Computed values

[DFT (r2SCAN)] Nb5In2 intermetallic (space group C2/m): optical absorption per unit volume of a small spherical particle in water between 400 and 700 nm = 12 μm²/μm³, optical absorption per unit volume of a small spherical particle in water between 700 and 1350 nm = 4.1 μm²/μm³
[r2SCAN+rVV10] C2H6Se2 (space group Fdd2): mean atomic volume = 12.2 Å³/atom
[DFT (r2SCAN)] Y3Cu2 intermetallic (space group Cmmm): elastic stiffness constant C11 = 92.3 GPa, elastic stiffness constant C12 = 47.5 GPa, elastic stiffness constant C13 = 47.6 GPa, elastic stiffness constant C22 = 82.1 GPa, elastic stiffness constant C23 = 43.2 GPa, elastic stiffness constant C33 = 81.7 GPa
[DFT (r2SCAN)] Sr3Ir4In4 intermetallic (space group I-43m): perceptual lightness L* = 75, color coordinate a* = 1, CIELAB b* (+ yellow, − blue) = 18, metric chroma C*ab = 18
[r2SCAN+rVV10] thallium calcium chloride (TlCaCl3) (space group Cmcm): me* along a = 0.57 m₀, electron effective mass along the b axis = 1.4 m₀, electron effective mass along the c axis = 1.6 m₀
[r2SCAN+rVV10] C6H4Cl2N2NiO (space group P2/c): theoretical bandgap energy = 1.43 eV
[DFT (r2SCAN)] TaV2Ru3 (space group P4/mmm): net spin moment = 0.00 μB/atom
[r2SCAN+U] Fe2(SeO3)3 (space group P63/m): θCW = -108 K
[r2SCAN+U] Fe2OF3 (space group Pmn21): electron density-of-states effective mass = 12 m₀, Nc at 300 K = 1.1e+21 cm^-3, energy offset of the next same-spin conduction band = 0.01 eV, hole effective mass = 41 m₀, hole DOS mass mdh = 20 m₀, hole effective density of states (Nv) at 300 K = 2.3e+21 cm^-3
[DFT (r2SCAN)] Ca2Ir2Al3 intermetallic (space group C2/m): average volume of calcium atoms by Bader partitioning = 14.3 Å3, average volume of iridium atoms by Bader partitioning = 38.0 Å3, average volume of aluminum atoms by Bader partitioning = 11.6 Å3
[DFT (r2SCAN)] titanium zinc oxide (Ti2ZnO) (space group Cmcm): average volume of titanium atoms by Bader partitioning = 11.3 Å3, average volume of zinc atoms by Bader partitioning = 17.4 Å3, average volume of oxygen atoms by Bader partitioning = 10.1 Å3
[DFT (r2SCAN)] La3YPt4 (space group P-1): formation energy = -1.28 eV/atom
[DFT (r2SCAN)] Y2Mg3Pd2 intermetallic (space group C2/m): number of interstitial electrons per formula unit = 0.18
[r2SCAN+rVV10] rocksalt PbTe: bulk modulus K = 45 GPa [lab value: bulk modulus = 41 GPa (rock-salt)]
[r2SCAN+rVV10] Fr3Rb(TeO3)2 (space group P-3m1): 2p-projected electron count per O site in the occupied bands = 5.1, oxygen 2p band centre (filled states only, valence band top at zero) = -1.51 eV
[r2SCAN+U] nickel plutonium oxide (NiPu2O8) (space group C2/m): formation energy = -1.94 eV/atom
[DFT (r2SCAN)] titanium tantalum antimonide (TiTa2Sb) (space group P42/mmc): titanium 3d density of states at the Fermi energy per eV per titanium atom = 1.40, tantalum 5d density of states at the Fermi energy per eV per tantalum atom = 1.10, antimony 5s density of states at the Fermi energy per eV per antimony atom = 0.018, antimony 5p density of states at the Fermi energy per eV per antimony atom = 0.11
[DFT (r2SCAN)] PbAlO(BO3) (space group Pnma): average volume of lead atoms by Bader partitioning = 22.9 Å3, average volume of aluminum atoms by Bader partitioning = 3.2 Å3, average volume of boron atoms by Bader partitioning = 1.6 Å3, average volume of oxygen atoms by Bader partitioning = 13.4 Å3
[DFT (r2SCAN)] GdZnSn2 intermetallic (space group P4/nmm): ρλ figure of merit along the worst transport axis = 24.1 ×10⁻¹⁶ Ω m²
[r2SCAN+rVV10] yttrium telluride (Y2Te) (space group C2/m): D(EF) = 0.63 per eV per atom
[r2SCAN+rVV10 shifted to the HSE06 gap] rubidium plutonium telluride (RbPuTe2) (space group P63/mmc): theoretical absorption threshold measured from the band-gap energy = 0.73 eV, direct absorption edge (α = 10 μm⁻¹) = 2.33 eV, α_dir(589 nm) = 0.53 per μm, ideal solar conversion efficiency of a 0.5 micron thick PV cell without phonon-assisted absorption = 12.3 %
[DFT (r2SCAN)] radium titanium fluoride (RaTiF6) (space group R-3m): r2SCAN gap without SOC = 5.13 eV
[DFT (r2SCAN)] BaTeS2O8 (space group C2/m): formation energy = -1.71 eV/atom
[DFT (r2SCAN)] barium yttrium oxide (Ba5YO6) (space group C2/m): EFG tensor eigenvalue Vzz for Y = 1.81 ×10²¹ V/m², EFG asymmetry (Y) = 0.31
[DFT (r2SCAN)] ScNi9Al2 (space group P4/mmm): EFG tensor eigenvalue Vzz for Sc = 0.31 ×10²¹ V/m², EFG asymmetry (Sc) = 0.00, magnitude of CQ(Sc) = 1.64 MHz, Sc NQR frequency ν_NQR (highest line) = 0.352 MHz, EFG tensor eigenvalue Vzz for Al = -0.11 ×10²¹ V/m², EFG asymmetry (Al) = 0.00
[r2SCAN+rVV10] C6H4Br2S3 (space group P21/c): theoretical bandgap energy = 3.06 eV
[DFT (r2SCAN)] LaMg4Ni (space group Pmma): shear elastic modulus = 17.9 GPa, modulus of elasticity in tension = 47.6 GPa, Poisson's ratio (μ) = 0.33, volumetric mass density = 3.58 g/cm³, incompressibility K = 47.0 GPa, Ranganathan–Ostoja-Starzewski anisotropy index = 7.2
[DFT (r2SCAN)] Sr2Pd3In6 intermetallic (space group P-62m): spectral width of the hyperbolic regime = 0.00 eV, interband ε2 averaged over 800–2500 nm = 39
[r2SCAN+U] Tutton salt Tl2Cu(SO4)2·6H2O: distance to the convex hull = 0.0 meV/atom, volumetric mass density = 3.80 g/cm³, ΔEf with SOC = -1.228 eV/atom
[r2SCAN+rVV10] rubidium thallium lead bromide (Rb2Tl2PbBr6) (space group C2/m): average QTAIM charge of Rb = 0.84 e, average QTAIM charge of Tl = 0.68 e, average QTAIM charge of Pb = 1.19 e, average QTAIM charge of Br = -0.70 e
[r2SCAN+rVV10] C12H19Cl3O3Si2 (space group P-1): hole effective mass mh* at 19° from [010] = 6.0 m₀, hole effective mass at 23 degrees from the direction perpendicular to the bc plane = 7.5 m₀
[DFT (r2SCAN)] MgPtZn2 intermetallic (space group Pmmn): ρλ figure of merit along the worst transport axis = 14.2 ×10⁻¹⁶ Ω m²